With RPBE//rev-vdW-DF2, we obtain for the reaction RuO(EtCp)* → Ru(EtCp)* + O* on Ru(10-11) a transition-state energy relative to the adsorbed reactant of 0.13 eV.
Calculations on the surface reaction cyclo[C(CH3)CH2CH2CHCHCH](ads) → cyclo[C(CH3)CH2CHCHCHCH](ads) + H(ads) on Mo(110) with rev-vdW-DF2 (remark: this method missed its lab check) yield a transition-state energy relative to the adsorbed reactant of 0.26 eV and an apparent activation barrier, referenced to the gas-phase reactant of -2.35 eV.